Simulation summary

| Crystal | System | Method | Remark | Log10 of the equilibrium fractional coverage by the intact molecule, ignoring reactions (250 °C) |
|---|---|---|---|---|
| bare W(110) | AlCl3 adsorbed on a full inhibitor layer of aniline (bound by aniline → C6H6N* + ½ H2; 2.0 per nm²), less one molecule per cell,, 1.48 nm² cell, gas at 10 Pa | transition-state theory on r2SCAN+rVV10 | not checked against measurements; with estimated vibrations | 0.0 |
| amorphous SiO<sub>2</sub> with 4.1 OH/nm² | butyltrihydroxysilane adsorbed, A = 1.45 nm², P = 10 Pa | transition-state theory on ωB97M-V//r2SCAN+rVV10 | not checked against measurements; one patch of a glass that a learned potential made; the slab has a lower form | -3.7 |
| a-Si<sub>3</sub>N<sub>4</sub> surface bearing 4.3 NH<sub>2</sub> groups and 4.3 NH groups per nm² | HfCl4 adsorbed on a full inhibitor layer of acetic acid (bound by AcOH + NH2* → C2H3O2* + NH3; 4.3 per nm²), A = 1.16 nm², P = 10 Pa | transition-state theory on optB88-vdW//r2SCAN+rVV10 | not checked against measurements; one patch of a glass that a learned potential made; the slab has a lower form; with estimated vibrations | 0.0 |
| clean Ru(0001) | benzoic acid adsorbed, A = 1.01 nm², P = 10 Pa | transition-state theory on optB88-vdW//r2SCAN+rVV10 | not checked against measurements | 0.0 |